Simulation summary

At the r2SCAN+rVV10 level, a freestanding (001)-oriented antipolar Pbca Hf0.5Zr0.5O2 thin film with a thickness of 6 cation layers (indexed on a 10.0 × 5.2 × 5.1 Å cell, Hf and Zr in alternate planes, bare) (remark: not checked against measurements) shows an E_surf (mean of both faces) of 2.13 J m⁻², a total energy relative to the bulk m-phase (P21/c) of 604.0 meV per cation, a polymorph energy of the bulk from which the slab was cut, measured from the monoclinic (P21/c) bulk of 22.0 meV per cation and a magnitude of the vacuum-level offset between the two faces of 0.00 eV.

At the HSE06 on r2SCAN+rVV10 geometries level, a free-standing (101) film of 3 cation layers cut from tetragonal (P42/nmc) HfO2 (indexed on a 3.6 × 3.6 × 5.2 Å cell, with 4 H2O taken up on each face per 45 Å² cell) (remark: the same calculation in r2SCAN+rVV10 missed its lab check; it may have no barrier to the lower form; only metastable) shows an E_surf (mean of both faces, relative to the crystal and free H2O at 0 K) of -0.19 J m⁻² and a total-energy change on adsorption per H2O added to the pristine slab (negative if stabilizing) of -0.964 eV.

At the r2SCAN+rVV10 level, the 6-cation-layer free-standing (10-10) slab of hexagonal wurtzite GaN (P63mc) (2×1 cell, with 3 H2O taken up on each face per 33 Å² cell) (remark: this method missed its lab check) shows an E_surf (mean of both faces, relative to the crystal and free H2O at 0 K) of -0.88 J m⁻² and a total-energy change on adsorption per H2O added to the pristine slab (negative if stabilizing) of -2.045 eV.

According to r2SCAN on r2SCAN+rVV10 geometries, a polar o-phase (Pca21) ZrO2 (100) film with 4 layers of metal ions and vacuum on both sides (polar axis c, bare) (remark: not checked against measurements; it may have no barrier to the lower form; only metastable) has an E_surf (mean of both faces) of 1.89 J m⁻², a total energy relative to the bulk m-phase (P21/c) of 807.8 meV per cation and a magnitude of the vacuum-level offset between the two faces of 0.34 eV.

At the r2SCAN+rVV10 level, a free-standing rutile (P42/mnm) GeO2(110) slab with 4 cation layers (2×1 cell, with 1 H2O taken up on each face per 36 Å² cell) (remark: this method missed its lab check) shows an E_surf (mean of both faces, relative to the crystal and free H2O at 0 K) of 0.71 J m⁻² and a total-energy change on adsorption per H2O added to the pristine slab (negative if stabilizing) of -1.585 eV.

As measured, Al (Fm-3m) has a mean surface energy of 1.14 J/m² (at 23-32% of melting temperature, possibly oxidized surface, void annealing). At the r2SCAN+rVV10 on rescaled PBEsol geometries level, the aluminum (111) surface (Fm-3m) (unreconstructed) (remark: not checked against measurements) shows an E_surf of 1.09 J m⁻².

At the r2SCAN+rVV10 on rescaled PBEsol geometries level, the titanium nitride (221) surface (Fm-3m) (unreconstructed, vicinal to N-ended (111), second lowest-energy edge termination in PBEsol at midway chemical potentials, whose least coordinated atom is N with 2 neighbours, with 0.33 more N atoms per period than the crystal and its terraces would have) (remark: not checked against measurements; a single point with large forces left, so relaxing it would change the energy; may include a rearrangement that the flat terrace's cell can't make) shows an E_surf (chemical potentials midway between the pure elements' limits) of 4.73 J m⁻².

According to r2SCAN+rVV10, a free-standing (100) film of 6 cation layers cut from β (C2/m) Ga2O3 (indexed on a 12.2 × 3.0 × 5.8 Å cell, 2×1 cell, with 2 × (O replaced by 2 F) on each face per 35 Å² cell) (remark: not checked against measurements) has an E_surf (mean of both faces, relative to the crystal and free HF and H2O at 0 K) of 0.32 J m⁻², an energy relative to the bulk β (C2/m) phase and free HF and H2O at 0 K of 58.5 meV per cation, a total-energy change per oxygen atom of the bare film replaced by 2 F, with uptake of HF and release of H2O (exothermic if negative) of -0.629 eV, a magnitude of the vacuum-level offset between the two faces of 0.00 eV and an IE shift vs. bare film (from bulk Ev, avg. of both faces) of 2.03 eV.

At the one-shot HSE06 on r2SCAN+rVV10 orbitals and geometries level, the 4-cation-layer free-standing (0001) slab of hexagonal wurtzite AlN (P63mc) (2×2 cell, with 3 × (OH⁻ added on the positive face and H⁺ added on the negative face) per 33 Å² cell) (remark: not checked against measurements) shows an E_surf (mean of both faces, relative to the crystal and free H2O at 0 K) of -0.06 J m⁻² and a ΔE vs. bulk WZ (P63mc) + free H2O at 0 K of -14.9 meV per cation.

According to r2SCAN+rVV10//rev-vdW-DF2, the hafnium monosilicide (011) surface (Pnma) (outer planes as cut: Hf2/Si2/Si2/Hf2 at depths of 0.0/0.8/1.5/2.3 Å, axes: 6.9 × 3.8 × 5.2 Å) (remark: not checked against measurements) has an E_surf of 2.53 J m⁻².

At the PBEsol on r2SCAN+rVV10 geometries level, a free-standing (110) film of 6 cation layers cut from α-PbO2-type (Pbcn) TiO2 (indexed on a 4.5 × 5.5 × 4.9 Å cell, bare) (remark: not checked against measurements) shows an E_surf (mean of both faces) of 1.04 J m⁻² and a magnitude of the vacuum-level offset between the two faces of 0.00 eV.

According to LDA on r2SCAN+rVV10 geometries, a substrate-free film of 8 cation planes cut parallel to (100) from a halite-type MgO crystal (Fm-3m) (2×2 cell, with 1 × (3 O replaced by 2 N) on each face per 35 Å² cell) (remark: not checked against measurements) has an E_surf (mean of both faces, relative to the crystal and free NH3 and H2O at 0 K) of 5.25 J m⁻², an energy relative to the bulk rock salt (Fm-3m) phase and free NH3 and H2O at 0 K of 718.3 meV per cation, a ΔE per 3 O → 2 N substitution (vs. bare film, NH3 in, H2O out, negative if favorable) of 8.881 eV and a magnitude of the vacuum-level offset between the two faces of 0.00 eV.

At the r2SCAN+rVV10//rev-vdW-DF2 level, the (100) surface of NiSi2 (Fm-3m) (outer planes as cut: Si2/Ni/Si2/Ni at depths of 0.0/1.4/2.7/4.1 Å) (remark: not checked against measurements) shows an E_surf (at mid-range chemical potentials) of 1.88 J m⁻².

According to rev-vdW-DF2, the AlCu (001) surface (C2/m) (outer planes as cut: Cu/Cu/Al/Al at depths of 0.0/0.1/1.3/1.5 Å, axes: 12.1 × 4.1 × 6.9 Å) (remark: not checked against measurements) has an E_surf (at mid-range chemical potentials) of 1.72 J m⁻², an E_surf (Al-poor limit) of 1.69 J m⁻² and an E_surf (Al-rich limit) of 1.75 J m⁻².

According to PBEsol on r2SCAN+rVV10 geometries, a free-standing (11-20) film of 6 cation layers cut from α (corundum, R-3c) Al2O3 (indexed on a 4.8 × 4.8 × 13.0 Å cell, with 5 H2O taken up on each face per 36 Å² cell) (remark: the same calculation in r2SCAN+rVV10 missed its lab check) has an E_surf (mean of both faces, relative to the crystal and free H2O at 0 K) of -0.85 J m⁻² and a total-energy change on adsorption per H2O added to the pristine slab (negative if stabilizing) of -1.333 eV.

At the optB88-vdW//rev-vdW-DF2 level, the cobalt disilicide (211) surface (Fm-3m) (remark: not checked against measurements) shows an E_surf of 1.91 J m⁻².

According to rev-vdW-DF2, the tantalum disilicide (10-12) surface (P6422) (outer planes as cut: Si/Si2/Si/TaSi at depths of 0.0/0.5/0.9/1.3 Å) (remark: not checked against measurements) has an E_surf (at mid-range chemical potentials) of 2.17 J m⁻², an E_surf (Si-poor limit) of 2.26 J m⁻² and an E_surf (Si-rich limit) of 2.08 J m⁻².

According to rev-vdW-DF2, the (102) surface of PtSi (Pnma) (outer planes as cut: Si/Si/Pt/Si at depths of 0.0/0.1/0.3/0.4 Å, axes: 5.7 × 3.6 × 6.0 Å) (remark: not checked against measurements) has an E_surf (at mid-range chemical potentials) of 1.98 J m⁻², an E_surf (Si-poor limit) of 2.07 J m⁻² and an E_surf (Si-rich limit) of 1.89 J m⁻².

At the rev-vdW-DF2 level, the (100) surface of TiSi (Pnma) (outer planes as cut: Si/Si/Ti/Ti at depths of 0.0/0.6/1.4/2.4 Å, axes: 6.5 × 3.6 × 5.0 Å) (remark: not checked against measurements) shows an E_surf (at mid-range chemical potentials) of 2.22 J m⁻², an E_surf (Si-poor limit) of 2.41 J m⁻² and an E_surf (Si-rich limit) of 2.02 J m⁻².

At the rev-vdW-DF2 level, the diplatinum silicide (213) surface (I4/mmm) (outer planes as cut: Pt/Si/Pt/Pt at depths of 0.0/0.3/0.7/1.3 Å, axes: 4.0 × 4.0 × 6.0 Å) (remark: not checked against measurements) shows an E_surf of 1.62 J m⁻².

According to one-shot HSE06 on r2SCAN+rVV10 orbitals and geometries, the 6-cation-layer free-standing (10-10) slab of hexagonal wurtzite ZnO (P63mc) (2×1 cell, with 2 HF taken up on each face per 34 Å² cell) (remark: not checked against measurements) has an E_surf (mean of both faces, relative to the crystal and free HF at 0 K) of -0.33 J m⁻², a ΔE vs. bulk WZ (P63mc) + free HF at 0 K of -57.0 meV per cation and a total-energy change on adsorption per HF added to the pristine slab (negative if stabilizing) of -1.400 eV.

According to rev-vdW-DF2, the dinickel silicide (111) surface (Pnma) (outer planes as cut: Si/Si/Ni2/Si at depths of 0.0/0.2/0.4/0.6 Å, axes: 5.0 × 3.7 × 7.0 Å) (remark: not checked against measurements) has an E_surf (at mid-range chemical potentials) of 2.17 J m⁻², an E_surf (Si-poor limit) of 2.38 J m⁻² and an E_surf (Si-rich limit) of 1.96 J m⁻².

According to rev-vdW-DF2, the nickel monosilicide (110) surface (Pnma) (outer planes as cut: Ni2/Si/Si/Ni at depths of 0.0/0.5/0.9/1.4 Å, axes: 5.2 × 3.4 × 5.6 Å) (remark: not checked against measurements) has an E_surf (at mid-range chemical potentials) of 2.36 J m⁻², an E_surf (Si-poor limit) of 2.27 J m⁻² and an E_surf (Si-rich limit) of 2.44 J m⁻².

According to RPBE//rev-vdW-DF2, the (130) surface of ZrSi2 (Cmcm) (outer planes as cut: Si/Si/ZrSi/Si at depths of 0.0/1.5/1.7/2.7 Å, axes: 3.7 × 14.8 × 3.7 Å) (remark: not checked against measurements; the surface reconstructs far from this termination) has an E_surf (at mid-range chemical potentials) of 1.38 J m⁻².